* tetragonal Al7Ga8HgAg16Te32 (I-4, no. 82): r2SCAN+rVV10 theoretical band gap 0.00 eV
* triclinic ordered In0.25Ga1.75O3 (P-1, no. 2): r2SCAN average volume per atom 10.9 Å3/atom
* K4ZnAs2 (R-3m): HSE06 theoretical band gap 1.43 eV
* orthorhombic ordered Sr0.25Ca0.75O (Cmmm, no. 65): r2SCAN average volume per atom 14.6 Å3/atom